When an O atom (bonded to 2 In and 1 Ga; to 3 In and 1 Ga without the defect; 3.64 Å from the defect) at interstitial H (charge -1; as a hydroxyl; nearest metals Ga at 2.4 Å, Zn at 2.7 Å, In at 2.7 Å, Ga at 2.9 Å and Ga at 3.0 Å) in InGaZnO4 with an amorphous structure is calculated with r2SCAN meta-GGA (remark: such values missed their lab check; a learned potential made the glass; metals trap two of the electrons, and in HSE06 such forms are almost never as stable as charge +1; includes a lasting rearrangement of the glass), the NQCC C_Q for ¹⁷O is 4.91 MHz and the asymmetry ηQ of the quadrupole coupling tensor is 0.39.